{"compound": "BeCl2", "space_group": "#152", "method": "DFT-PBEsol", "shear modulus (VRH average) [GPa]": 14.34, "E_VRH [GPa]": 35.31, "elastic stiffness coefficient c11 [GPa]": 31.29, "elastic stiffness coefficient c12 [GPa]": 12.89, "elastic stiffness coefficient c13 [GPa]": 12.87}